DFT results

Q: What does r²SCAN give for the (110) surface of Ti2Co7 (Fmmm)?
A: The surface energy γ is 2.31 J m⁻².

Q: What does r²SCAN+rVV10 give for the (110) face of Cu2AlBSe4 (I-4)?
A: The surface energy γ is 0.96 J m⁻².

Q: What does r²SCAN+rVV10 give for the (0001) surface of Ag2MgTe2 (P-3m1)?
A: The surface energy γ is 0.49 J m⁻².

Q: What does r²SCAN+rVV10 give for the (110) face of RbBa4Sb3O (I4/mcm)?
A: The surface energy γ is 0.63 J m⁻².

Task: estimate the r²SCAN result for the (211) surface of Sc3Ge2 (P4/mbm).
Answer: surface energy γ 1.32 J m⁻²

Task: estimate the r²SCAN result for the (310) surface of KTaO3 (Pm-3m).
Answer: surface energy γ 1.13 J m⁻²

Task: estimate the r²SCAN result for the (110) face of LiMg3Rh2 (Fd-3m).
Answer: surface energy γ 1.25 J m⁻²

Q: What does r²SCAN give for the (11-1) face of Cs3AcF6 (P21/c)?
A: The surface energy γ is 0.23 J m⁻².

Task: estimate the r²SCAN result for the (021) face of BaAg2HgF6 (Cmmm).
Answer: surface energy γ 0.21 J m⁻²

Task: estimate the r²SCAN result for the (11-2) surface of BaTbAgS3 (C2/m).
Answer: surface energy γ 0.57 J m⁻²

Task: estimate the r²SCAN result for the (105) surface of Ti4Rh3 (I4/mmm).
Answer: surface energy γ 1.98 J m⁻²

Task: estimate the r²SCAN result for the (101) face of Cu2GaBSe4 (I-4).
Answer: surface energy γ 0.39 J m⁻²